Computed values

rev-vdW-DF2//r2SCAN+rVV10 run on AlMe3 adsorbed on Si0.5Ge0.5(100)-(2×1), with one H on each dimer atom, molecularly adsorbed at 0.82 per nm² (remark: not checked against measurements; one random arrangement of the alloy; counts from the monomer, though the vapour can be largely dimers; at best metastable, as a reacted form is lower in r2SCAN+rVV10) finished: electronic adsorption energy ΔE_ads, exothermic negative = -0.51 eV
optB88-vdW//rev-vdW-DF2 run on NO/Si-terminated CoSi2(111) with an O precoverage of 2.7 nm⁻², A = 1.12 nm² (remark: the same calculation in rev-vdW-DF2 missed its lab check on clean surfaces; the surface itself rearranges) finished: adsorbate binding energy (negative = attractive) = -2.36 eV, shift in adsorption energy vs. the clean surface (positive if weaker) = -0.63 eV
optB88-vdW//rev-vdW-DF2 run on SiH2I2 on the (111) surface of copper (remark: the same calculation in rev-vdW-DF2 missed its lab check; an adsorbate has partly split; some starts fell apart, so it may be short-lived) finished: adsorbate binding energy (negative = attractive) = -2.05 eV, energy of formation from HI(g), SiH4(g) and H2(g) = -3.42 eV
r2SCAN+rVV10//rev-vdW-DF2 run on SiH3N(C(CH3)(NCH3))(CH3) adsorbed on Ni/Si-terminated NiSi(111) (remark: the same calculation in rev-vdW-DF2 missed its lab check; some starts fell apart, so it may be short-lived) finished: adsorbate binding energy (negative = attractive) = -2.73 eV, formation energy ΔE_f with respect to gaseous CH4, NH3, SiH4 and H2 = 2.14 eV
r2SCAN+rVV10 run on CO2 adsorbed on Si(111)-(1×1)-H with monolayer H termination of the top Si atoms, molecularly adsorbed at 0.87 per nm² (remark: not checked against measurements) finished: electronic adsorption energy ΔE_ads, exothermic negative = -0.14 eV
r2SCAN+rVV10 run on hexafluoroacetylacetone (enol) adsorbed on Ir(111), with a quarter layer of O in fcc hollows (2×2), molecularly adsorbed at 0.98 per nm² (remark: not checked against measurements; a bond of the surface opens) finished: electronic adsorption energy ΔE_ads, exothermic negative = -1.90 eV
rev-vdW-DF2 run on SiH4 on the Si-terminated (111) facet of TiSi2 (C54 structure) after preadsorption of 3.7 N(CH3)2 per nm², A = 1.36 nm² (remark: this method missed its lab check on clean surfaces; an adsorbed state may be short-lived; it may split as it lands) finished: adsorbate binding energy (negative = attractive) = -0.24 eV
r2SCAN+rVV10 run on HNMe2 adsorbed on amorphous Si2N2O with 1.7 NH2, 3.4 OH and 3.4 NH per nm², molecularly adsorbed at 0.85 per nm² (remark: not checked against measurements; one small patch, and a learned potential made the glass; the surface is metastable, as it has a lower form) finished: electronic adsorption energy ΔE_ads, exothermic negative = -0.79 eV
RPBE-D3//r2SCAN+rVV10 run on atomic S adsorbed on α-cristobalite SiO2(101) with 2.4 OSiMe3 and 2.4 OH per nm², adsorbate surface density 0.61 × 10¹⁸ m⁻² (remark: not checked against measurements; distant slab atoms move, so it may depend on the cell's size; one of several forms of this termination; at best metastable, as a reacted form is lower in r2SCAN+rVV10) finished: electronic adsorption energy ΔE_ads, exothermic negative = -0.50 eV
rev-vdW-DF2//r2SCAN+rVV10 run on NH2 adsorbed on bare GaN(10-10), coverage 1.01 per nm², intact (remark: not checked against measurements) finished: electronic adsorption energy ΔE_ads, exothermic negative = -2.15 eV
rev-vdW-DF2 run on H2 adsorbed on W(110)-(2×1)-O with 0.5 ML O in threefold hollows, molecularly adsorbed at 0.88 per nm² (remark: not checked against measurements; at best metastable, as a reacted form is lower in r2SCAN+rVV10) finished: electronic adsorption energy ΔE_ads, exothermic negative = -0.06 eV
RPBE-D3//r2SCAN+rVV10 run on Mo(NMe2)4 adsorbed on hydroxylated anatase TiO2(001), with 4.7 terminal OH per nm², molecularly adsorbed at 0.78 per nm² (remark: not checked against measurements; the gap nearly closes, so it's sensitive to the cell and method; the real surface's reconstruction is left out) finished: electronic adsorption energy ΔE_ads, exothermic negative = -1.01 eV